Calculated properties

When the reaction H2O* → OH* + H* on Ir(111) precovered with 7.8 CO per nm² (1.03 nm² cell) is calculated with harmonic transition-state theory on optB88-vdW//rev-vdW-DF2 (remark: the same calculation in rev-vdW-DF2 missed its lab check on clean surfaces' barriers; the layer rearranges into a higher form than its reference, and a lower one may exist), the log₁₀ of the forward rate constant k$_f$ (s⁻¹) at 200 °C is 4.2, the log₁₀ of the forward rate constant k$_f$ (s⁻¹) at 300 °C is 5.6, the log₁₀ of the forward rate constant k$_f$ (s⁻¹) at 400 °C is 6.5, the log10 of the reverse reaction rate per site in s⁻¹ at unit coverages and 300 °C is 8.6 and the log10 of the reactive sticking coefficient at 300 °C, neglecting site blocking by the layer is -7.7.
We ran harmonic transition-state theory on optB88-vdW//rev-vdW-DF2 on the reaction Ru(CH3)Cp(CO)2* → Ru(cyclo[CCHCHCHCH])(CH3)(CO)2* + H* on Ru(0001) precovered with 10.1 H per nm² (cell cross-section 1.59 nm^2) (remark: the same calculation in rev-vdW-DF2 missed its lab check on clean surfaces' barriers; the search may have missed a lower arrangement of the layer; may be too fast, as any rise to the separated fragments isn't counted) and found that its log₁₀ of the forward rate constant k$_f$ (s⁻¹) at 200 °C is 8.3, its log₁₀ of the forward rate constant k$_f$ (s⁻¹) at 300 °C is 9.1, its log₁₀ of the forward rate constant k$_f$ (s⁻¹) at 400 °C is 9.7 and its log10 of the reactive sticking coefficient at 300 °C, neglecting site blocking by the layer is 0.0.
When the reaction Rh(MeCp)* → Rh(cyclo[C(CH2)CHCHCHCH])* + H* on Rh(211) precovered with 5.6 O per nm² (1.07 nm² cell) is calculated with harmonic transition-state theory on optB88-vdW//rev-vdW-DF2 (remark: the same calculation in rev-vdW-DF2 missed its lab check on clean surfaces' barriers; the search may have missed a lower arrangement of the layer), the log₁₀ of the forward rate constant k$_f$ (s⁻¹) at 200 °C is 3.8, the log₁₀ of the forward rate constant k$_f$ (s⁻¹) at 300 °C is 5.3, the log₁₀ of the forward rate constant k$_f$ (s⁻¹) at 400 °C is 6.3 and the log10 of the reverse reaction rate per site in s⁻¹ at unit coverages and 300 °C is 4.7.
We ran harmonic transition-state theory on RPBE//rev-vdW-DF2 on the surface reaction HCOOH_ads → CHOH_ads + O_ads on Mo(321) with 1.2 × 10¹⁴ cm⁻² of preadsorbed C$_6$H$_6$ (cell cross-section 1.67 nm^2) and found that its log₁₀ of the forward rate constant k$_f$ (s⁻¹) at 200 °C is 2.5, its log₁₀ of the forward rate constant k$_f$ (s⁻¹) at 300 °C is 4.3, its log₁₀ of the forward rate constant k$_f$ (s⁻¹) at 400 °C is 5.6 and its log10 of the reverse reaction rate per site in s⁻¹ at unit coverages and 300 °C is -5.8.